SiMgON glass (36.9 at.% Si, 3.6 at.% Mg, 23.8 at.% O and 35.7 at.% N) / r2SCAN+rVV10 (remark: a learned potential made the glass; this method failed its lab check; its conductivities tend to be low) / Allen-Feldman thermal conductivity (100 K) 0.457 W/(m K) / Allen-Feldman thermal conductivity (150 K) 0.722 W/(m K) / Allen-Feldman thermal conductivity (200 K) 0.923 W/(m K) / Allen-Feldman thermal conductivity (250 K) 1.07 W/(m K) / Allen-Feldman thermal conductivity (400 K) 1.34 W/(m K) / Allen-Feldman thermal conductivity (500 K) 1.44 W/(m K)
tantalum lanthanum niobium hafnium oxide glass (La/(Ta+La+Nb+Hf) = 0.18, Nb/(Ta+La+Nb+Hf) = 0.16, Hf/(Ta+La+Nb+Hf) = 0.11) / r2SCAN+rVV10 (remark: a learned potential made the glass; this method failed its lab check; its conductivities tend to be low) / Allen-Feldman thermal conductivity (600 K) 0.800 W/(m K)
Te-Sn glass (15 at.% Sn, balance Te) / r2SCAN+rVV10 (remark: a learned potential made the glass; this method failed its lab check; its conductivities tend to be low) / Allen-Feldman thermal conductivity (100 K) 0.153 W/(m K) / Allen-Feldman thermal conductivity (150 K) 0.158 W/(m K) / Allen-Feldman thermal conductivity (200 K) 0.160 W/(m K) / Allen-Feldman thermal conductivity (250 K) 0.161 W/(m K) / Allen-Feldman thermal conductivity (400 K) 0.162 W/(m K) / Allen-Feldman thermal conductivity (500 K) 0.163 W/(m K)
indium tin zinc zirconium oxide glass (Sn/(In+Sn+Zn+Zr) = 0.28, Zn/(In+Sn+Zn+Zr) = 0.2, Zr/(In+Sn+Zn+Zr) = 0.2) / r2SCAN+rVV10 (remark: a learned potential made the glass; this method failed its lab check; its conductivities tend to be low) / Allen-Feldman thermal conductivity (600 K) 0.979 W/(m K)
hafnium aluminum lanthanum titanium oxide glass (Al/(Hf+Al+La+Ti) = 0.25, La/(Hf+Al+La+Ti) = 0.23, Ti/(Hf+Al+La+Ti) = 0.19) / r2SCAN+rVV10 (remark: a learned potential made the glass; this method failed its lab check; its conductivities tend to be low) / Allen-Feldman thermal conductivity (600 K) 0.952 W/(m K)
amorphous Si71La19Sr10 oxide / r2SCAN+rVV10 (remark: a learned potential made the glass; this method failed its lab check; its conductivities tend to be low) / Allen-Feldman thermal conductivity (100 K) 0.362 W/(m K) / Allen-Feldman thermal conductivity (150 K) 0.485 W/(m K) / Allen-Feldman thermal conductivity (200 K) 0.571 W/(m K) / Allen-Feldman thermal conductivity (250 K) 0.634 W/(m K) / Allen-Feldman thermal conductivity (400 K) 0.746 W/(m K) / Allen-Feldman thermal conductivity (500 K) 0.786 W/(m K)
Ge-Se-In glass (34 at.% Se and 19 at.% In, balance Ge) / r2SCAN+rVV10 (remark: a learned potential made the glass; this method failed its lab check; its conductivities tend to be low) / Allen-Feldman thermal conductivity (600 K) 0.242 W/(m K)
indium silicon oxide glass (Si/(In+Si) = 0.26) / r2SCAN+rVV10 (remark: a learned potential made the glass; this method failed its lab check; its conductivities tend to be low) / Allen-Feldman thermal conductivity (100 K) 0.396 W/(m K) / Allen-Feldman thermal conductivity (150 K) 0.512 W/(m K) / Allen-Feldman thermal conductivity (200 K) 0.589 W/(m K) / Allen-Feldman thermal conductivity (250 K) 0.642 W/(m K) / Allen-Feldman thermal conductivity (400 K) 0.725 W/(m K) / Allen-Feldman thermal conductivity (500 K) 0.751 W/(m K)
amorphous Si50Na35K15 oxide / r2SCAN+rVV10 (remark: a learned potential made the glass; the cells have voids; this method failed its lab check; its conductivities tend to be low) / Allen-Feldman thermal conductivity (100 K) 0.392 W/(m K) / Allen-Feldman thermal conductivity (150 K) 0.501 W/(m K) / Allen-Feldman thermal conductivity (200 K) 0.570 W/(m K) / Allen-Feldman thermal conductivity (250 K) 0.617 W/(m K) / Allen-Feldman thermal conductivity (400 K) 0.700 W/(m K) / Allen-Feldman thermal conductivity (500 K) 0.731 W/(m K)
zinc germanium tungsten oxide glass (Ge/(Zn+Ge+W) = 0.28, W/(Zn+Ge+W) = 0.2) / r2SCAN+rVV10 (remark: a learned potential made the glass; this method failed its lab check; its conductivities tend to be low) / Allen-Feldman thermal conductivity (100 K) 0.381 W/(m K) / Allen-Feldman thermal conductivity (150 K) 0.482 W/(m K) / Allen-Feldman thermal conductivity (200 K) 0.545 W/(m K) / Allen-Feldman thermal conductivity (250 K) 0.589 W/(m K) / Allen-Feldman thermal conductivity (400 K) 0.661 W/(m K) / Allen-Feldman thermal conductivity (500 K) 0.685 W/(m K)
indium magnesium aluminum oxide glass (Mg/(In+Mg+Al) = 0.3, Al/(In+Mg+Al) = 0.13) / r2SCAN+rVV10 (remark: a learned potential made the glass; this method failed its lab check; its conductivities tend to be low) / Allen-Feldman thermal conductivity (600 K) 0.931 W/(m K)
Te-Ga-Sb-Se glass (17 at.% Ga, 15 at.% Sb and 6 at.% Se, balance Te) / r2SCAN+rVV10 (remark: a learned potential made the glass; this method failed its lab check; its conductivities tend to be low) / Allen-Feldman thermal conductivity (100 K) 0.134 W/(m K) / Allen-Feldman thermal conductivity (150 K) 0.139 W/(m K) / Allen-Feldman thermal conductivity (200 K) 0.141 W/(m K) / Allen-Feldman thermal conductivity (250 K) 0.142 W/(m K) / Allen-Feldman thermal conductivity (400 K) 0.143 W/(m K) / Allen-Feldman thermal conductivity (500 K) 0.143 W/(m K)
amorphous Hf83Zr17 oxide / r2SCAN+rVV10 (remark: a learned potential made the glass; this method failed its lab check; its conductivities tend to be low) / Allen-Feldman thermal conductivity (600 K) 1.02 W/(m K)
aluminum hafnium silicon oxide glass (Hf/(Al+Hf+Si) = 0.3, Si/(Al+Hf+Si) = 0.3) / r2SCAN+rVV10 (remark: a learned potential made the glass; this method failed its lab check; its conductivities tend to be low) / Allen-Feldman thermal conductivity (100 K) 0.359 W/(m K) / Allen-Feldman thermal conductivity (150 K) 0.515 W/(m K) / Allen-Feldman thermal conductivity (200 K) 0.634 W/(m K) / Allen-Feldman thermal conductivity (250 K) 0.723 W/(m K) / Allen-Feldman thermal conductivity (400 K) 0.880 W/(m K) / Allen-Feldman thermal conductivity (500 K) 0.933 W/(m K)
SiON glass (34.9 at.% Si, 56 at.% O and 9.1 at.% N) / r2SCAN+rVV10 (remark: a learned potential made the glass; the cells have voids; this method failed its lab check; its conductivities tend to be low) / Allen-Feldman thermal conductivity (100 K) 0.449 W/(m K) / Allen-Feldman thermal conductivity (150 K) 0.651 W/(m K) / Allen-Feldman thermal conductivity (200 K) 0.796 W/(m K) / Allen-Feldman thermal conductivity (250 K) 0.902 W/(m K) / Allen-Feldman thermal conductivity (400 K) 1.09 W/(m K) / Allen-Feldman thermal conductivity (500 K) 1.16 W/(m K)
Ge-Se-Te-Sb glass (31 at.% Se, 21 at.% Te and 16 at.% Sb, balance Ge) / r2SCAN+rVV10 (remark: a learned potential made the glass; this method failed its lab check; its conductivities tend to be low) / Allen-Feldman thermal conductivity (100 K) 0.156 W/(m K) / Allen-Feldman thermal conductivity (150 K) 0.164 W/(m K) / Allen-Feldman thermal conductivity (200 K) 0.168 W/(m K) / Allen-Feldman thermal conductivity (250 K) 0.169 W/(m K) / Allen-Feldman thermal conductivity (400 K) 0.171 W/(m K) / Allen-Feldman thermal conductivity (500 K) 0.171 W/(m K)